Zn5AuCu2 (I4/mmm) by WC -> near-Fermi-level density of states (DOS, window half-width ≈ 0.2 eV) 0.232 states/eV per atom